Simulation summary

| Compound | Symmetry | System | Theory | Remark | Magnetic moment [μ_B/atom] |
|---|---|---|---|---|---|
| Cr2AlC | R-3m | (11-20) surface, 7.0 Å film | HSE12s | - | 1.5 |
| HfTaV2S8 | No. 10 | atomically thin sheet, 1 monolayer | HSE06+D3(BJ) | - | 0.2 |
| (100) UCoP2 surface | No. 129 | slab thickness = 7.3 Å | GGA-PBEsol | - | 0.3 |
| normal spinel manganese gallium oxide | - | - | GGA-PBEsol | not the ground state | 0.7 |
| (11-20) Ir2Co5 surface | No. 166 | slab thickness = 5.2 Å | r²SCAN | - | 1.6 |
| (100) Rh4CoNi5 surface | No. 12 | slab thickness = 19.1 Å | AM05 | - | 0.7 |
| CePt | Cmcm | (110) surface, 3.6 Å film | r²SCAN | - | 0.6 |
| MoAlCu4 | No. 5 | - | v2-sregTM | - | 0.1 |
| (001) RuNi5 surface | No. 59 | slab thickness = 10.0 Å | HISS | - | 1.1 |
| Rb2NiCl5 | I4mm | (100) surface, 10.5 Å film | r²SCAN | - | 0.1 |
| K2CuO2 | - | thin film exposing the (110) face, around 11 Å in thickness, indices relative to the ordered structure's axes, outermost Cu exchanged for Hg | SCAN+rVV10 | - | 0.1 |
| (100) Ca2CuF8 surface | No. 12 | slab thickness = 13.3 Å | PBEsol+D3(BJ) | - | 0.1 |